DFT results

Crystal; Symmetry; Case; Method; Remark; Interatomic distance of the most elongated Sn-O neighbor pair at 22.5% strain in tension [angstrom]; Interatomic distance of the most elongated Sn-O neighbor pair at 25% strain in tension [angstrom]; Interatomic distance of the most elongated Sn-O neighbor pair at 27.5% strain in tension [angstrom]; Interatomic distance of the most elongated Sn-O neighbor pair at 30% strain in tension [angstrom]
BaSnO3; Pm-3m; cubic perovskite structure, in tension along [100], other stresses relaxed; DFT-r2SCAN; past the first instability in r2SCAN; 2.531; 2.583; 2.635; 2.686